Simulation summary

Calculations on a Ga atom (bonded to 4 O; 3.41 Å from the defect) at an O vacancy holding one H (charge -1; as H on metal; the missing O was bonded to 2 In, 1 Ga and 1 Zn; nearest metals Zn at 1.9 Å, Ga at 2.0 Å, In at 2.6 Å, In at 2.8 Å and Ga at 3.2 Å) in a-InGaZnO4 at a low density of 5.53 g/cm³ with HSE06 on r²SCAN geometries (remark: such values missed their lab check; a learned potential made the glass; metals trap two of the electrons, and in HSE06 such forms are almost never as stable as charge +1) yield a ⁷¹Ga quadrupole coupling C_Q (eQV_zz/h) of -7.7 MHz.